bare monoclinic HfO2(-111), F atom (bonded to B, and to Hf of the surface; one of 2 alike) of intact adsorbed BF3, coverage 0.76 per nm² by r2SCAN on r2SCAN+rVV10 geometries => Bader charge on F in the ground state -0.82 e, final-state Bader charge of F, including the core-hole charge -0.03 e, ΔN_Bader of the adsorbate (core-hole state minus ground state, overestimates charge transfer) 0.17, max–min spread in initial-state F 1s chemical shifts among like atoms 0.13 eV
TiN(100) (clean surface), C atom (bonded to H and 2 C, and to Ti of the surface; one of 2 alike) of intact adsorbed CoCp(CO)2, adsorbate coverage of 0.86 per nm² by RPBE ΔSCF on r2SCAN+rVV10 geometries (remark: its lab check passed, but had no case like this; partly dissociated, with a bond stretched by over 18%) => C 1s BE (vs. E_F, one-point calibration to experiment) 284.29 eV
gaseous TaH, name: tantalum monohydride by binary-encounter-Bethe (BEB) theory on G0W0 levels//ωB97X-D3(BJ) (remark: not checked against measurements; a ground state's spin is unsure) => maximum total electron-impact ionization cross section 8.09 Å², peak position of the electron-impact ionization cross section 48 eV
bilayer of H-MoSeTe (Se-Mo-Te from the bottom) on H-MoSeTe (Te-Mo-Se from the bottom) sliding from AbA BcB to AbA CaC stacking, sites labeled bottom to top, uppercase for anions and lowercase for cations by r2SCAN+rVV10 (remark: not checked against measurements) => shear domain wall energy (Frenkel-Kontorova model) 0.895 eV/nm, tensile domain wall energy (Frenkel-Kontorova model) 1.432 eV/nm, width of a tensile domain wall in the Frenkel–Kontorova model 5.94 nm